{"formula": "Chevrel-phase Mo₃Se₄", "case": "substitutional C impurity at the Se site (C_Se) (3-fold site), 1 out of 16", "xc": "HSE06 hybrid DFT", "calculated max. energy gap near EF [eV]": 1.015, "calculated occupied-unoccupied gap [eV]": 0.219, "lab value": "undoped Mo3Se4 (Chevrel phase, R-3): band gap 0 eV (a metal, no gap)"}